| Compound | Space group | Functional | Volume per atom [Å³/atom] |
|---|---|---|---|
| Cd6SeTe5 | Cm | Stillinger-Weber (force field) | 32.9 |
| ordered W0.5Mo0.5Se2 | P-3m1, #164 | GFN1-xTB (tight binding) | 19.3 |